First-principles data

double perovskite Ca₂LuNbO₆ was studied in HSE06, where its computed minimum direct energy gap equals 5.01 eV, its computed band gap including spin-orbit coupling equals 4.98 eV and its computed Eg^dir (with SOC) equals 4.98 eV.
TlTi2Cl6 in C2/m was studied in HSE06, where its computed minimum direct energy gap equals 0.99 eV and its computed band gap including spin-orbit coupling equals 0.99 eV.